DFT results

crystal, space group, method, states at the Fermi level [per eV per atom]
InAu5Pd6, "Immm, No. 71", DFT-r2SCAN, 0.28
Mn2Pu, "R-3m, No. 166", DFT-r2SCAN, 0.59
Pt2AlSi, P4mm, DFT-r2SCAN, 0.31
AgPdBaGe2, "I-4m2, No. 119", DFT-r2SCAN, 0.47
U4LuO4S5, "I4/mmm, No. 139", DFT-r2SCAN, 0.32
HgPd6Ti, "P4/mmm, No. 123", DFT-r2SCAN, 0.70
NiPtAl2, P4/mmm, DFT-r2SCAN, 0.40
Sr2CaGa, I-4, DFT-r2SCAN, 0.51